Calculated properties

We ran WC on niobium(II) sulfide (NbS) in P6̄m2 and found that its electronic density of states near the Fermi level (within about 0.2 eV) is 0.628 states/eV per atom and its mean carrier speed at the Fermi energy is 5.622 10⁵ m/s.
We ran r2SCAN on CsZrI₃ in P6₃/mmc (on the lattice of CsTiI3) and found that its electronic density of states near the Fermi level (within about 0.2 eV) is 0.613 states/eV per atom.
When VRh₆In in P4/mmm is calculated with LDA, the electronic density of states near the Fermi level (within about 0.2 eV) is 1.023 states/eV per atom.
We ran r2SCAN on Al₅N₃Sb₂ in I4/mmm (remark: doubtful) and found that its electronic density of states near the Fermi level (within about 0.2 eV) is 0.330 states/eV per atom.
When CdIn₂HfO₆ in P6̄m2 is calculated with HSE06, the electronic density of states near the Fermi level (within about 0.2 eV) is 0.082 states/eV per atom.
When EuCoZn₃ in Pm3̄m (at 15 GPa) is calculated with PBEsol, the electronic density of states near the Fermi level (within about 0.2 eV) is 0.875 states/eV per atom, the spin polarisation near the Fermi level is 57.17 % and the largest local magnetic moment (spin contribution) is 6.521 Bohr magnetons.
We ran HSEsol on Sc5SeS4 in Immm (-0.5% uniaxial strain along [100]) and found that its electronic density of states near the Fermi level (within about 0.2 eV) is 0.420 states/eV per atom, its energy difference ΔE with respect to the unstrained lattice is 0.148 meV/atom and its σ_uniaxial (tensile > 0) is -0.438 GPa.
When LuNi5 in P6/mmm (+3% uniaxial strain along [0001], other dimensions held) is calculated with HSE06 (remark: doubtful: the run may have ended in a false, metastable or unconverged electronic or spin state), the electronic density of states near the Fermi level (within about 0.2 eV) is 0.354 states/eV per atom, the spin polarisation near the Fermi level is -31.09 % and the largest local magnetic moment (spin contribution) is 0.856 Bohr magnetons.
We ran r2SCAN on NiAlAsSe in R3m (on the lattice of ZnAlAsSe) and found that its electronic density of states near the Fermi level (within about 0.2 eV) is 0.496 states/eV per atom, its mean carrier speed at the Fermi energy is 3.039 10⁵ m/s, its spin polarisation near the Fermi level is -43.49 % and its largest local magnetic moment (spin contribution) is 1.267 Bohr magnetons.
We ran PBEsol+SOC on Ca₂Ir₃As₄ in P4mm and found that its electronic density of states near the Fermi level (within about 0.2 eV) is 0.406 states/eV per atom.
We ran WC on Ti₃NO₂ in P3̄m1 and found that its electronic density of states near the Fermi level (within about 0.2 eV) is 0.538 states/eV per atom.
When HfNbVTe₆ in P3m1 is calculated with r2SCAN+rVV10, the electronic density of states near the Fermi level (within about 0.2 eV) is 0.557 states/eV per atom, the spin polarisation near the Fermi level is 40.84 % and the largest local magnetic moment (spin contribution) is 1.715 Bohr magnetons.